V12CuGe3 [Pmmm], neutral Cu-on-V antisite (site 3 of 5), 32-atom cell, from the pure elements; r²SCAN; defect formation enthalpy ΔH_f 0.6 eV
rhombohedral MgZnSSe [R3m], (112̄0) face, 8.0-Å-thick slab; GGA-PBEsol; theoretical electronic band gap 2.5 eV
trigonal WTi₂O₆ [P3̄1m], (101̄0) face, 8.6-Å-thick slab; GGA-PBEsol; workfunction 3.3 eV
orthorhombic InAg [Pmma]; DFT-LDA; D(E) averaged from about 0.4 eV below to about 0.4 eV above E_F 0.273 states/eV per atom; mixing energy relative to Ag and In in the P63/mmc structure -21.81 meV/atom
monoclinic Nb₃Co₂Rh [Cm]; GGA-PBEsol; V/N 14 Å³/atom
cubic Ba₂TiSnO₆ [Fm3̄m]; optB88-vdW; elastic Debye temperature θ_D 539.2 K
orthorhombic ordered In₀.₇₅Al₀.₂₅As [Amm2], neutral In-on-Al antisite defect, 32-atom supercell, referenced to the pure elements; HSE (remark: doubtful: it includes the strain energy of another functional's geometry); defect formation enthalpy ΔH_f 0.4 eV
monoclinic Cs₂LaBiSe₄ [P2/m]; TM; theoretical electronic band gap 1.9 eV
monoclinic Ga₆AlP₃As₄ [Cm], neutral interstitial Al, 42-atom supercell, referenced to the pure elements; r²SCAN (remark: doubtful: a label or description may not fit the structure that was computed); defect formation enthalpy ΔH_f 3.4 eV
hexagonal Ta₂WMoP₄ [P6̄m2], neutral H interstitial, 32-atom supercell, referenced to the pure elements; r²SCAN; defect formation enthalpy ΔH_f 0.2 eV
trigonal BaTa₂O₆ (barium metatantalate) [P3̄1m]; r²SCAN; theoretical electronic band gap 4.8 eV [experimental value: BaTa2O6 (orthorhombic): band gap = 4.1 eV]
monoclinic MnFe₃Co [Cm]; HSEsol; net spin moment 2.7 μ_B/atom
monoclinic Ti₂TaMo₆ [C2/m]; PBEsol+DMFT; largest persistent d-electron local moment in the paramagnet 0.159 μ_B; largest unscreened (instantaneous) d-shell local moment 1.756 μ_B
orthorhombic SrPtAs₂ [Cmcm]; r²SCAN; D(E) averaged from about 0.4 eV below to about 0.4 eV above E_F 0.320 states/eV per atom
monoclinic Hg₄TeSO₈ [P2], sheet, 2 layers thick; rev-vdW-DF2 (remark: doubtful); ionization potential 8.2 eV
Sn3Ge2 [C2], In substituting for Sn (site 1 of 6), 1 in 18; HSE; D(E) averaged from about 0.4 eV below to about 0.4 eV above E_F 0.134 states/eV per atom
monoclinic La₂Rh₂Zn [C2/c], (001) face, 7.7-Å-thick slab; r²SCAN; avg. NN distance r_NN 2.518 Å; separation of the film's two opposite outermost atomic planes 6.652 Å; smallest interatomic separation 2.435 Å
Nb2Co2In [P4/mbm], (100) surface, 14.0 Å film; GGA-PBEsol; D(E) averaged from about 0.2 eV below to about 0.2 eV above E_F 0.846 states/eV per atom
tetragonal MgCd₄S₃Te₂ [I4̄m2], (100) face, 6.5-Å-thick slab; HSE; E_vac − E_CBM 3.7 eV
hexagonal SnSSe [P6₃mc], substitutional Ga on the Sn site, sublattice concentration 1/8; HSE06+D3(BJ) (remark: doubtful); net spin magnetisation per cell 1 μ_B; highest spin moment of any atom 0.218 μ_B
tetragonal Zr₂TaSi₂ [P4/mbm]; SevenNet-l3i5 (machine-learned potential); B_0 152 GPa
tetragonal Ag₂CuAlSe₄ [I4̄], substitutional In on the Cu site, sublattice concentration 1/4; r²SCAN; D(E) averaged from about 0.4 eV below to about 0.4 eV above E_F 0.553 states/eV per atom
monoclinic Sc₃Pd₇ [C2/m]; BEEF-vdW (remark: doubtful: it includes the strain energy of another functional's geometry); heat of formation -0.9 eV per atom
rhombohedral TaWS₄ [R3m], substitutional As on the S site (site 4 of 4), sublattice concentration 1/16; PET-MAD-S 1.6 (machine-learned potential) (remark: doubtful: it includes the strain energy of another functional's geometry); substitution energy E_sub 2.3 eV